Calculated properties

Sn7Te (space group #225)
functional: MACE-MPA-0 (machine-learned potential)
G_VRH: 4.88 GPa
VRH Young's modulus: 14.16 GPa
elastic constant C11: 48.41 GPa
elastic constant C12: 47.22 GPa
elastic constant C44: 13.54 GPa
polycrystalline Poisson's ratio ν (Hill average): 0.450

PbBaCl4 (space group #123)
functional: DFT-PBEsol
direction-averaged hole mass mh (harmonic mean): 1.415 m_e
G_VRH: 12.28 GPa
VRH Young's modulus: 33.29 GPa
elastic constant C11: 55.20 GPa
elastic constant C12: 34.35 GPa